We ran r²SCAN on an excess Mn atom in non-crystalline Al$_2$O$_3$ (q = +3, ensemble mean over amorphous models, lowest-energy site in each) (remark: this method missed its lab check; a learned potential made the glass) and found that its distance from Mn to its nearest atom is 1.85 Å.

When Mn_i at the 90° Shockley partial in Si in Fd$\bar{3}$m, no. 227 (Burgers vector 1/6⟨112⟩, line along ⟨110⟩, glide plane (111), core structure: glide set, with the double-period reconstruction, one defect per 15.4 Å of line) is calculated with r²SCAN, the distance from Mn to its nearest atom (at the core, charge +1) is 2.41 Å, the Löwdin charge of Mn (at the core, charge +1) is 0.87 e, the Hirshfeld moment of Mn (at the core, charge +1) is 3.51 μB, the distance of its best site from the core's centre (charge +1) is 2.1 Å and the excess Voronoi volume of its best site in the clean core (charge +1) is 0.2 %.